[r2SCAN] interfacial In in the Mo(110)/SiO2(0001) coincidence interface (crystalline SiO2, α-quartz structure, O-terminated), area per solute 1.19 nm², supercell with 17:6 surface cells, rotation angle 4.7°, in-plane strains in SiO2 of -0.9% and -4.3% (remark: this method missed its lab check; an idealized interface, with no sites tried inside the SiO2; the partner has distorted; the conductor would break within itself first; the fracture surfaces are metastable; the bare oxygen-rich face may have a lower form): effect of solute on work of separation, per solute atom, Rice-Wang (positive = cohesion-enhancing, negative = embrittling), Mo-side fracture surface carrying the solute = -2.90 eV, ΔW_sep (solute on the Mo fracture surface) = -0.39 J/m^2
[r²SCAN on HSE06 geometries] beta-gallium oxide (C2/m, No. 12), substitutional Zn impurity at the Ga site paired with a substitutional Al impurity at the Ga site, charge +1, spin 1, on the Ga site with 4 O at a mean 1.84 Å and the Ga site with 6 O at a mean 2.00 Å, about C1 symmetry, nucleus: O with 1 Ga at 1.92 Å, 1 Al at 1.97 Å and 1 Zn at 2.02 Å, with the most spin (remark: in a test radical the isotropic part was over 25% off the all-electron value): isotropic hyperfine parameter a for ¹⁷O = -47.3 MHz, anisotropic ¹⁷O hyperfine coupling constant b (A∥ = a + 2b) = -49.4 MHz
[HSE06 on r²SCAN geometries] a-In–Ga–Zn–O with cation ratio In:Ga:Zn = 2:1:2, In atom (bonded to 4 O; 3.59 Å from the defect) at interstitial H (charge -1; as H on metal; nearest metals In at 1.8 Å, Zn at 1.9 Å, Ga at 2.7 Å, Zn at 2.8 Å and In at 3.6 Å) (remark: such values missed their lab check, which had only other elements; a learned potential made the glass; usually not the lowest form at this charge; includes a lasting rearrangement of the glass): ¹¹⁵In C_Q = -322 MHz
[r²SCAN+rVV10] Si(111), with one H on each top Si atom, etch step (*Si)3Si• + IF5(g) → (*Si)3SiF + IF4(g) (the dangling bond taking F from IF5), 1.15 nm² cell (remark: its k-points omit Γ, so the gap may be too wide): vacuum-referenced highest occupied eigenvalue of the slab prior to the step = -5.06 eV, energy of the lowest unoccupied state of the initial slab, referenced to vacuum = -3.96 eV, highest occupied eigenvalue of the reacted slab, referenced to the vacuum level, with no gas-phase products present = -5.25 eV
[r²SCAN ΔSCF on r²SCAN+rVV10 geometries] Ru(0001), with a full layer of H in fcc hollows, N atom (in C16H40N4Ta, which has no bond to the surface; bonded to 2 C and Ta; one of 2 alike) of reacted Ta(NtBu)(NEt2)3 (turned into C16H40N4Ta (with H from the slab, with no bond to the surface)), coverage 0.63 per nm² (remark: its lab check passed, but had no case like this; other products may be lower; the hole is probably overscreened in this small cell; a charge-transfer final state, so the main line may lie higher): binding energy of the N 1s photoemission line (zero at the Fermi level, calibrated using one measured line) = 398.81 eV
[rev-vdW-DF2] clean Mo(110) surface, band of the rock of CH2 bonded to C and Zn (one mode per cell) at the reacting site after the step ZnEt2 → ZnEt* + Et*, 1.1 nm² supercell (remark: not checked against measurements; the product may have lower forms): infrared band strength per cell for out-of-plane polarisation = 1.0 km/mol
[r²SCAN with semicore states] a-In–Ga–Zn–O with cation ratio In:Ga:Zn = 1:4:1, Ga atom (bonded to 6 O at 1.88 to 2.04 Å), pristine, quenched model 3 (remark: such values missed their lab check; a learned potential made the glass; the sign means little, as η is near 1): C_Q(⁷¹Ga) = -11.2 MHz
[r²SCAN+rVV10 on rescaled rev-vdW-DF2 geometries] S absorbed interstitially just beneath the Ti5Si3(0001) surface with Si/Ti termination, S coverage of 2.1 atoms/nm², most favorable site at most 2.15 Å beneath the surface (remark: the same calculation in rev-vdW-DF2 missed its lab check on pure metals; the slab may have a lower magnetic state): absorption energy (S referenced to gas-phase H2S − H2, negative = exothermic) = -2.97 eV, energy with respect to surface-adsorbed S = 0.30 eV
[harmonic transition-state theory on r²SCAN+rVV10//rev-vdW-DF2] dissociation of adsorbed AlH(CH3)2 into adsorbed AlH(CH3) and CH3 on the Al/Sc-terminated Al3Sc(111) surface bearing 8.6 Cl atoms per nm², 1.16 nm² surface supercell (remark: the same calculation in rev-vdW-DF2 missed its lab check on clean surfaces' barriers): log10(k1/s⁻¹), forward step, T = 200 °C = -0.5, log10(k1/s⁻¹), forward step, T = 300 °C = 1.7, log10(k1/s⁻¹), forward step, T = 400 °C = 3.2
[PBEsol on HSE06 geometries] hexagonal lanthanum oxide, O vacancy paired with a substitutional Hf impurity at the La site, S = 3/2 center in the -2 charge state, on the O sublattice, 4-fold coordinated by La at 2.39 Å on average, pseudo-C_3v (remark: the ground state is unsure): total spin population on the Hf atoms = 0.26 electrons, total spin population on the La atoms = 1.82 electrons, total spin population on the O atoms = 0.92 electrons
[HISS] sinoite (disilicon dinitride oxide), substitutional Bi impurity at the Si site, M_tot = 1 μ_B at q = 0, M_tot = 0 μ_B at q = -1 (remark: such values missed their lab check): reorganisation energy λ for q = 0, starting at the q = -1 equilibrium geometry = 1.16 eV, electron–phonon coupling strength (Huang–Rhys factor) in charge state 0, from the geometry of charge state -1 = 54, effective phonon energy at charge 0, 0/-1 configuration coordinate = 18 meV, reorganisation energy λ for q = -1, starting at the q = 0 equilibrium geometry = 1.24 eV, electron–phonon coupling strength (Huang–Rhys factor) in charge state -1, from the geometry of charge state 0 = 44, effective phonon energy at charge -1, 0/-1 configuration coordinate = 24 meV
[HSE06//r²SCAN+rVV10] GaN(0001), with NH2 on three in four of the top Ga atoms and NH3 on the rest, after adsorbing 5.7 HCl per nm², 1.05 nm² cell (remark: a rebuilt layer, which a real surface needn't reach; the polar slab has an unscreened field): highest occupied energy level in the top half of the slab with respect to vacuum = -6.76 eV, lowest empty level of the top half of the slab, measured from vacuum = -2.79 eV
[r²SCAN with half a core hole] a-InGaO (In:Ga = 1:1), O atom (of those within 4 Å) whose 1s level changes most at an O vacancy (charge 0) (remark: such values missed their lab check; a learned potential made the glass; some sites may ionize in a larger cell; some sites aren't minima in HSE06; some sites include a lasting rearrangement of the glass): averaged shift in the absorption threshold energy of the O K edge relative to the same atom without the defect, 5 sites bonded to 3 Ga = -0.40 eV, mean change in the oxygen K-edge X-ray absorption onset energy of the same atom on introducing the defect (11 sites coordinated to 2 In and 1 Ga) = -0.46 eV, mean change in the oxygen K-edge X-ray absorption onset energy of the same atom on introducing the defect (3 sites coordinated to 2 In and 2 Ga) = -0.62 eV, averaged shift in the absorption threshold energy of the O K edge relative to the same atom without the defect, 3 sites bonded to 3 In = -0.31 eV, mean change in the oxygen K-edge X-ray absorption onset energy of the same atom on introducing the defect (3 sites coordinated to 3 In and 1 Ga) = -0.46 eV, mean change in the oxygen K-edge X-ray absorption onset energy of the same atom on introducing the defect (5 sites coordinated to 1 In and 2 Ga) = -0.16 eV
[r²SCAN with HSE06 band edges] GaAl7N8 (Cm), Br on N's site, an ordered alloy, on the 4b site with 3 Al + 1 Ga neighbours at a mean 1.90 Å (remark: such peaks were too low in GaN): peak photon energy emitted if hole capture by the +1 charge state is radiative = 2.98 eV
[r²SCAN-D4//ωB97X-D3(BJ)] product complex of the gas-phase protolysis Hf(N(CH3)2)3Cp + HI → Hf(N(CH3)2)2CpI + HN(CH3)2, calculated as a singlet (remark: not checked against measurements): enthalpy at 298 K with respect to the infinitely separated reactants = -133.5 kJ/mol
[PBEsol ΔSCF on r²SCAN+rVV10 geometries] bare AlN(10-10), surface N atom (bonded to 3 Al, and to Si of the adsorbate; 0.1 Å above the adsorbate-free surface's top heavy atom) beside reacted SiH3(NMe2) (split into C2H8NSi (on Al and N) and H (on Al)), coverage 1.08 per nm² (remark: its lab check passed, but had no case like this; other products may be lower): N 1s BE (vs. E_vac of the adsorbate-free surface, one-point calibration to experiment) = 402.26 eV, N 1s binding energy shift relative to the substrate peak = 0.90 eV
[HSE06] substitutional fluorine impurity (F_O) in amorphous In-Ga-Zn-O of composition In:Ga:Zn = 1:3:6, O site originally coordinated by Ga (1.82 Å) and two Zn (1.87 and 1.94 Å) (remark: a learned potential made the glass; not checked against measurements; one site in one model): Fermi level, counted upwards from the conduction band minimum, at which the ion takes two electrons and parts into a neutral O vacancy and a distant ion (charge +1) = -0.09 eV
[PBEsol] rhodium (Rh) (Fm-3m, No. 225), foreign Mo atom on the (111) crystal face, substitutional Mo in the topmost Rh layer at the base of a close-packed step (type B, triangular microfacet), Mo–Mo spacing 8.0 Å along the step, unreconstructed vicinal (332) with 12.3 Å terraces (remark: converged only to about 0.04 eV): work function minus that of the bare surface = 0.07 eV
[LC-ωPBE-D3(BJ)/SMD//B3LYP-D4] B–N bond rupture of B(NH2)2–NHB(NH2)2, a boron nitride cluster model, by water-solvated HF2⁻, explicit solvation by 3 further H2O, 1 mol dm⁻³ etchant, by an associative mechanism (remark: this method missed its lab check): ΔG of the reactant complex vs. separated reactants (25 °C) = 33.8 kJ/mol, Gibbs free energy change at 25 °C from the separated reactants to transition state 1 (B-F bond-forming step) = 63.2 kJ/mol, Gibbs energy change from the separated reactants to the first intermediate (adduct) at 25 °C = 1.9 kJ/mol, Gibbs free energy of the second intermediate (adduct) relative to the separated reactants at 25 °C = 50.3 kJ/mol, Gibbs free energy of the third intermediate (adduct) relative to the separated reactants at 25 °C = 30.7 kJ/mol, ΔG_TS4 relative to the sum of the isolated reactants (B-N scission, T = 25 °C) = 51.5 kJ/mol
[LAK on r²SCAN geometries] amorphous In-Ga-Zn oxide (In:Ga:Zn = 1:3:2), O atom (bonded to 1 Ga and 2 Zn; 3.98 Å from the defect) at an O vacancy holding one H (charge -1; as H on metal; the missing O was bonded to 2 Ga and 1 Zn; nearest metals Ga at 1.5 Å, Ga at 1.6 Å, Zn at 2.0 Å, Ga at 3.5 Å and Zn at 3.5 Å) (remark: such values missed their lab check; a learned potential made the glass; metals trap two of the electrons, and in HSE06 such forms are almost never as stable as charge +1): C_Q(¹⁷O) = -3.12 MHz
[r2SCAN] zinc-blende ZnSe (F-43m), Fe on Zn's site, in its lowest form at each charge (remark: not checked against measurements): Ω_rel at q = 0 = 0.7 Å^3, slope of the defect formation energy versus biaxial strain in the (001) plane (tensile positive) for charge state 0 = -2 meV/%, strain coefficient of the formation energy for uniaxial stress along [110], tension positive, charge state q = 0 = -1 meV/%
[optB88-vdW//rev-vdW-DF2] reaction Al(acac)* → Al* + acac* on Al/Cu-terminated θ-CuAl2(101), acac: acetylacetonate (remark: this method puts whole depositions too far uphill): reaction energy with each species adsorbed separately = 0.15 eV
[HSE06 on r²SCAN geometries] a-In–Ga–Zn–O with cation ratio In:Ga:Zn = 3:2:1, O atom (bonded to 1 In, 1 Ga and 1 Zn; to 2 Ga and 1 Zn without the defect; 2.89 Å from the defect) at an O vacancy with one H 2.3 Å away (charge -1; as H on metal; the missing O was bonded to 2 In and 2 Ga; the metals nearest to the vacant site are In at 1.8 Å, Ga at 2.2 Å, In at 2.4 Å, Ga at 2.4 Å and In at 2.8 Å) (remark: such values missed their lab check; a learned potential made the glass; metals trap two of the electrons, and in HSE06 such forms are almost never as stable as charge +1): C_Q(¹⁷O) = 4.54 MHz
[G0W0@ωB97X-D3(BJ)//ωB97X-D3(BJ)] gaseous Ge(vinyl)3, name: trivinylgermanium (remark: not checked against measurements): ionization energy of occupied level 13, counted from the highest, degenerate levels grouped = 24.1 eV